DFT results

Compound, Space group, Functional, Result
Ba1 Be2 Pt2, I4/mmm, GGA-PBE, mean atomic volume 18.5 A^3/atom
Bi2 Eu1 Pd2, P4/nmm, r2SCAN+rVV10, largest site-resolved magnetic moment 6.89 μ_B; μ_0M_s 0.00 T; unsigned degree of spin polarisation at E_F 0.0 %; energy change from FM to the most stable non-FM ordering -8 meV per magnetic atom
Cs3 S3 Sb1, P213, an optimally tuned hybrid (PBE-based), SR exact-exchange weight from optimal tuning 31.9 %; Wannier spread Ω of the orbital used for tuning 4.18 Å²
Ag1 Cl3 Mn1, R3c, r²SCAN, largest altermagnetic band splitting 0.10 eV; energy of the lowest non-altermagnetic order relative to the lowest altermagnetic order 13.7 meV per magnetic atom
Na2SiN2, Ibam, an optimally tuned hybrid, computed E_g 4.70 eV
RbLi(NO3)2, Cm, r²SCAN, net magnetization 0.00 μ_B/atom
ReIr3, Pm-3m, GGA-PBE, heat of formation -0.09 eV/atom
ordered Li2Zr0.5Ti0.5N2, Cm, HSE, computed minimum vertical gap between the valence and conduction bands 2.72 eV; ρ 3.95 g/cm3; energy relative to competing phases 39 meV/atom
Sc2MgH6, P-3m1, r²SCAN, mean atomic volume 8.9 A^3/atom
Cs3TlTeS, P21/m, optB86b-vdW, mean atomic volume 40.6 A^3/atom
Cl3 Rb1 V1, P63/mmc, HSE, net magnetization 0.00 μ_B/atom
Li2 O6 Ti3, C2, r²SCAN, computed E_g 0.00 eV
Ba2 Cr1 O3, Immm, r2SCAN+U, net magnetization 0.00 μ_B/atom
Al1 Cs1 Se1 Te1, Immm, r²SCAN, net magnetization 0.00 μ_B/atom
Mn1 Si1 Ta1, Pnma, r²SCAN, computed E_g 0.00 eV
H1 P1 Zr1, P-6m2, r2SCAN+rVV10, ρ 5.30 g/cm3; energy relative to competing phases -139 meV/atom; E_coh per atom 5.14 eV/atom; electronic density of states at the Fermi level N(E_F) 0.00 per eV per atom